{"formula": "Zn2SeS", "sg": "R3m", "xc": "r²SCAN", "volume [Å³ per atom]": 21.1}